[PET-MAD-S 1.6 (machine-learned potential)] AlTiCN (R3m): shear modulus (Hill average) = 199.1 GPa, Young's modulus (Hill average) = 480.5 GPa, elastic constant C11 = 562.0 GPa, elastic constant C12 = 115.9 GPa, elastic constant C13 = 118.5 GPa, elastic constant C33 = 632.6 GPa